We ran PBEsol on AgLaCuGa$_{2}$ in No. 119 and found that its average volume per atom is 19.2 A^3/atom. When Mn$_{2}$CoGa in No. 216 (biaxially strained by +2.4% in the (111) plane) is calculated with LAK, the electronic DOS in a window of about ±0.2 eV centered on the Fermi energy is 0.670 states/eV per atom, the average band velocity magnitude at E$_{F}$ is 3.280 10⁵ m/s, the near-E$_{F}$ spin polarization is -43.00 % and the max. atomic spin moment m$_{s}$ is 3.692 μB. We ran HISS on Nb$_{4}$VCrC$_{2}$N$_{4}$ in No. 8 and found that its average volume per atom is 10.0 A^3/atom. When Ge$_{3}$Si$_{2}$C in No. 119 (biaxially strained by -0.5% in the (001) plane) is calculated with r²SCAN, the electronic DOS in a window of about ±0.2 eV centered on the Fermi energy is 0.025 states/eV per atom, the energy relative to the unstrained structure is 0.591 meV per atom and the average in-plane stress (tensile positive) is -0.996 GPa. When LaScNi2Al4 in Amm2 is calculated with MACE-MPA-0 (machine-learned potential), the E$_{form}$ is -0.58 eV atom⁻¹. We ran PBEsol on Al5P4As in Imm2 (remark: without LO-TO splitting) and found that its highest-frequency Γ mode without LO–TO splitting is 442 cm^-1. When Ga$_{2}$AlBN$_{4}$ in No. 156 is calculated with PBEsol, the harmonic average of the effective mass of holes over crystal directions is 0.613 mₑ, the Voigt–Reuss–Hill shear modulus is 75.52 GPa, the VRH Young's modulus is 202.7 GPa, the elastic stiffness c11 is 296.5 GPa and the elastic stiffness c12 is 198.2 GPa. When LiVOsSi in No. 216 is calculated with SCAN, the E$_{form}$ is -0.56 eV atom⁻¹.